DFT results

Compound; Space group; Functional; Remark; net spin moment [μB/atom]
Fe5Co intermetallic; P-3m1; DFT-r2SCAN; -; 2.50
barium iron oxide Ba3Fe2O6; I4/mmm; DFT-r2SCAN; -; 0.00
ThRhCd2 intermetallic; Fm-3m; DFT-r2SCAN; -; 0.00
Al1 S1 Si1; R-3m; DFT-r2SCAN; -; 0.00
Li2CaCeF8; I-4; r2SCAN+rVV10; -; 0.00
AlV2O4; Fd-3m; DFT-r2SCAN; -; 0.00
ordered LiSn0.5Ge0.5S2; I-42m; r2SCAN+rVV10; -; 0.00
CdGa4Sb4Se; R3m; rev-vdW-DF2; -; 0.00
praseodymium gallium telluride PrGaTe2; P21/m; DFT-r2SCAN; 4f moments left out; 0.00
Ge1 In1 Se1; R-3m; vdW-DF-cx; -; 0.00
Ag1 In5 S4 Se4; P-42m; r2SCAN+rVV10; -; 0.00
Al2HfO5; Cmcm; PBE0; -; 0.00
Y2InSn3 intermetallic; Amm2; optB86b-vdW; -; 0.00
Cd4BeS5; I-4; DFT-HSE06; -; 0.00
CuBe2; Fddd; DFT-r2SCAN; -; 0.00
cesium telluride CsTe4; P21/c; DFT-r2SCAN; -; 0.00
LaPd2Al3 intermetallic; P6/mmm; DFT-r2SCAN; -; 0.00
indium sulfide iodide; P21/c; DFT-HSE06; -; 0.00
lead orthogermanate; P42/mbc; DFT-r2SCAN; -; 0.00
lithium niobium oxide Li7NbO6; R3; r2SCANh; -; 0.00
titanium gallium nitride Ti6Ga2N; P-3m1; DFT-r2SCAN; -; 0.00
NaVO2F2; P2/c; DFT-r2SCAN; -; 0.00
Er3Ni3Cu intermetallic; Cmcm; DFT-r2SCAN; 4f moments left out; 0.00
neodymium telluride Nd3Te4; I4/mmm; DFT-r2SCAN; 4f moments left out; 0.00
ordered Ba0.25Sr0.75MnO3; P-6m2; r2SCAN+U; -; 0.00
Na8 O18 Si7; R-3m; DFT-r2SCAN; -; 0.00
magnesium boron nitride; P63cm; DFT-HSE06; -; 0.00
MgAl2SiN4; I-42m; r2SCAN+rVV10; -; 0.00
CoIn8 intermetallic; P-62m; DFT-r2SCAN; the magnetic order is undecided; 0.00
lanthanum gadolinium oxide La3GdO; Pm-3m; r2SCAN+rVV10; -; 0.00
Nb2FeCo3 intermetallic; P63/mmc; DFT-r2SCAN; -; 0.00
Al1 N1 O2 Zn2; Cmc21; r2SCAN+rVV10; -; 0.00